Crystal; Case; Theory; Remark; Result
a-Ga-Zn-O (cation ratio Ga:Zn = 1:1); "Zn atom (bonded to 4 O; 3.74 Å from the defect) at an O vacancy holding one H (charge +1; as H on metal; the missing O was bonded to 1 Ga and 2 Zn; nearest metals Zn at 1.6 Å, Zn at 1.9 Å, Ga at 2.8 Å, Ga at 3.2 Å and Ga at 3.4 Å)"; r²SCAN; "such values missed their lab check; a learned potential made the glass; includes a lasting rearrangement of the glass; the sign means little, as η is near 1"; "electric quadrupole interaction constant C_Q(⁶⁷Zn) -11.0 MHz; quadrupolar asymmetry parameter ηQ 0.91"
a-Ga-Zn-O (cation ratio Ga:Zn = 1:5); Zn atom (bonded to 4 O at 1.90 to 2.16 Å), quenched structure 6, no defects; r2SCAN with semicore states; "such values missed their lab check; a learned potential made the glass"; electric quadrupole interaction constant C_Q(⁶⁷Zn) -21.1 MHz